First-principles data

| Crystal | Space group | Case | Theory | Remark | Result |
|---|---|---|---|---|---|
| wurtzite cadmium sulfide | P6_3mc | O interstitial defect (O_i) | r²SCAN+rVV10 with HSE06 band edges | a lower state may be missing; a charge may not be stable | minimum stable charge q_min -2 e |
| densified glassy SiO2 | - | one He atom, guest in the most stable position of one cell, its centre 2.86 Å from the nearest atom of the empty glass, nearest guest–host pair He–O at 2.87 Å | rev-vdW-DF2 on r²SCAN+rVV10 geometries | not checked against measurements; the glass is a bond-switching model | solution energy E_sol (gas-phase reference, negative = bound) -0.04 eV |
| distorted, bare (100) slab of cubic TaN | - | F atom (bonded to Ta of the surface; F-surface Ta 1.88 Å) of reacted hexafluorobutadiene (split into C4F2 (on N and Ta) and 4 × F (on Ta)), adsorbate coverage of 0.65 per nm² | PBEsol ΔSCF on r²SCAN+rVV10 geometries | its lab check passed, but had no case like this; the thin slab distorts; the surface is metastable, as it has a lower form; the slab is probably too thin, so it may be 0.4 eV off; other products may be lower | BE(F 1s) relative to the Fermi edge with single-line experimental calibration 684.61 eV |
| wurtzite ZnO with Be on 8.33% of the cation sites | - | (0001) film at -2% biaxial strain, one quasi-random Zn44Be4O48 cell | GGA-PBEsol | not checked against measurements | lattice parameter a 3.118 angstrom; unit-cell parameter c 5.237 angstrom |
| molybdenum | Im-3m | substitutional-interstitial Al-C pair (Al on the Mo site), supercell, N_sites = 108 | RPBE on rescaled r²SCAN geometries | not checked against measurements; the interaction reaches far, so further shells and periodic images may matter | E_bind for the most energetically favourable geometry found (positive if bound) 0.347 eV |
| a free-standing (110) film of 4 cation layers cut from polar orthorhombic (Pca21) Hf0.5Zr0.5O2 | - | polar axis c, Hf and Zr in alternate planes, bare | r²SCAN+rVV10 | not checked against measurements | normalised mid-film polar displacement δ/δ_bulk along the bulk displacement direction 80 %; abs. IP polar displacement, cations vs. anions, film center 0.231 angstrom; out-of-plane polar displacement of cations relative to anions at the film centre (magnitude) 0.000 angstrom |
| amorphous ternary oxide containing gallium and zinc in a mole ratio of 1 to 5 | - | O atom (neighbours Ga at 1.91 Å (which has 4 O), Zn at 2.02 Å (3 O), Zn at 2.04 Å (4 O), Zn at 2.10 Å (4 O); 3.43 Å from the defect) at an O vacancy (charge +1; the missing O was bonded to 1 Ga and 2 Zn; nearest metals Zn at 1.7 Å, Zn at 1.8 Å, Ga at 2.5 Å, Zn at 2.7 Å and Zn at 2.8 Å) | HSE06 on r²SCAN geometries | not checked against measurements; a learned potential made the glass; this form is never the stable one in HSE06 | ¹⁷O isotropic hyperfine coupling constant -45.9 MHz; smallest-magnitude ¹⁷O A-tensor principal component -38.0 MHz; principal ¹⁷O HFCC (middle in magnitude) -38.2 MHz; ¹⁷O hyperfine principal value (largest in magnitude) -61.6 MHz |
| TiN(100) (clean surface) | - | H2 adsorbed on a full inhibitor layer of bis(dimethylamino)dimethylsilane (bound by SiMe2(NMe2)2 → SiC4H12N* + C2H6N*; 1.1 per nm²), surface cell area 1.78 nm² | optB88-vdW//r²SCAN+rVV10 | r2SCAN+rVV10 missed its lab check on layers' densities and losses | E_ads of the molecule (negative = bound) -0.02 eV |